With ωB97X-D3(BJ), we obtain for the gas-phase oxidative addition of HCl to Co(CO)$_2$(NO) to form CoHCl(CO)$_2$(NO) (remark: spin-contaminated; the path may end in a higher isomer of the product) a Hirshfeld charge of the cobalt atom in the product of 0.03 e.
Calculations on the gas-phase reaction CoCp(CO) + SiH(OSiH3)3 → CoH(Si(OSiH3)3)Cp(CO) (second reactant: a molecular model of a hydride; surface modeled: silica) with ωB97X-D3(BJ) (remark: the bond is only partly broken in the product) yield a Hirshfeld charge of the cobalt atom in the product of -0.02 e.